r2SCAN on r2SCAN+rVV10 geometries predicts that a surface Cu atom (bonded to 9 Cu, and to Cl of the adsorbate; 0.1 Å above the adsorbate-free surface's top heavy atom; one of 3 alike) beside the adsorbed product of the step HfCl4 → HfCl3* + Cl* on pristine Cu(111) (coverage 1.14 per nm²) (remark: the product may have lower forms) has a Bader atomic charge q(Cu) in the electronic ground state of 0.14 e and a Bader charge on Cu in the core-hole state, including the charge of the hole of 0.64 e.
RPBE//rev-vdW-DF2 predicts that the reaction RuO(dmbd)* → RuO* + dmbd* on Ru(10-15) (dmbd: 2,3-dimethylbutadiene) (remark: this method puts whole depositions too far uphill) has a ΔE of reaction with adsorbates at infinite separation of -0.75 eV.